Simulation summary

At the DD-r2SCANH with spin-orbit coupling level, 9R perovskite barium metasilicate shows a theoretical E_gap of 6.9 eV.
According to DFT-r2SCAN, CrRb2SiTe4 (No. 23) has a mass per unit volume of 4.49 g/cm^3 and an atomization energy per atom of 2.99 eV/atom.